Q: What does optB88-vdW//rev-vdW-DF2 give for the reaction Mo(C6H6)2* + O* → Mo(cyclo[CCHCHCHCHCH])(C6H6)* + OH* on Mo(110) precovered with 4.6 O per nm² (supercell area of 1.75 nm²) (remark: the same calculation in rev-vdW-DF2 missed its lab check on clean surfaces' barriers; the clean surface's cell may differ in width)?
A: The ΔE_TS relative to the clean surface (gas-phase reference for both) is 0.51 eV.

Task: estimate the rev-vdW-DF2 result for the reaction Ru(dmbd)(CO)3* + O* → Ru(CO)3* + CH3C(CH2)C(CH2)(CH3)O* on Ru(0001) precovered with 7.5 O per nm² (1.59 nm² cell, dmbd: 2,3-dimethylbutadiene) (remark: this method missed its lab check on clean surfaces' barriers; the barrier may be too high, as the path starts above the reactants' lowest state; only an estimate, as no saddle converged; the clean surface's cell may differ in width; the clean surface's value is doubtful).
Answer: ΔE_TS relative to the clean surface (gas-phase reference for both) 2.51 eV

Task: estimate the rev-vdW-DF2 result for the reaction MoBr* → Mo* + Br* on Si-terminated tetragonal MoSi2(112) precovered with 12.1 O per nm² (1.24 nm² cell) (remark: this method missed its lab check on clean surfaces' barriers; the layer has a lower arrangement that the search missed; the surface itself rearranges; the layer rearranges into a higher form than its reference, and a lower one may exist; may include a further rebuilding of the surface).
Answer: ΔE_TS relative to the clean surface (gas-phase reference for both) 0.93 eV

Q: What does rev-vdW-DF2 give for the reaction Ni(iPr-amd)2* → Ni(CH3CH(CH2)NC(CH3)NCH(CH3)CH3)(iPr-amd)* + H* on Al/Ni-terminated NiAl(110) precovered with 0.6 iPr-amd per nm² (1.64 nm² cell, iPr-amd: N,N'-diisopropylacetamidinate) (remark: this method missed its lab check on clean surfaces' barriers; the clean surface was searched harder than the layer)?
A: The ΔE_TS relative to the clean surface (gas-phase reference for both) is 0.44 eV.

Q: What does r²SCAN+rVV10//rev-vdW-DF2 give for the surface reaction CHC(C)O_ads → CCO_ads + CH_ads on Rh(211) with an O precoverage of 16.9 × 10¹⁴ atoms/cm² (supercell area of 1.07 nm²) (remark: the same calculation in rev-vdW-DF2 missed its lab check on clean surfaces' barriers; the layer has a lower arrangement that the search missed; the surface itself rearranges; the energy of spin polarization is rev-vdW-DF2's; the layer rearranges into a higher form than its reference, and a lower one may exist; may include a further rebuilding of the surface; the layer is metastable; the slab's lower magnetic state isn't used)?
A: The ΔE_TS relative to the clean surface (gas-phase reference for both) is 1.79 eV.

Q: What does optB88-vdW//rev-vdW-DF2 give for the reaction Ir(MeCp)(chd)* → Ir(cyclo[CH2CHCHCHCHCH])(MeCp)* + H* on Ir(111) precovered with 1.2 (MeCp) per nm² (1.61 nm² cell, chd: 1,3-cyclohexadiene) (remark: the same calculation in rev-vdW-DF2 missed its lab check on clean surfaces' barriers; it binds differently on the clean surface)?
A: The ΔE_TS relative to the clean surface (gas-phase reference for both) is 0.29 eV.

Q: What does RPBE//rev-vdW-DF2 give for the reaction H2* → 2 H* on Al-terminated θ-CuAl2(001) precovered with 9.6 Cl per nm² (supercell area of 1.46 nm²) (remark: the layer has a lower arrangement that the search missed; the saddle has no imaginary mode on a rigid slab; the surface itself rearranges; may include a further rebuilding of the surface; DFT didn't follow the whole path; it binds differently on the clean surface)?
A: The ΔE_TS relative to the clean surface (gas-phase reference for both) is 0.46 eV.

Q: What does r²SCAN+rVV10//rev-vdW-DF2 give for the reaction Ni(tmeda)Cl2* → Ni(CH3N(CH2)CH2CH2N(CH3)CH3)Cl2* + H* on Ni/Si-terminated NiSi(111) precovered with 2.6 Si per nm² (1.54 nm² cell, tmeda: tetramethylethylenediamine) (remark: the same calculation in rev-vdW-DF2 missed its lab check on clean surfaces' barriers; may be bound too weakly, as this method favours another spin; it binds differently on the clean surface)?
A: The ΔE_TS relative to the clean surface (gas-phase reference for both) is 1.14 eV.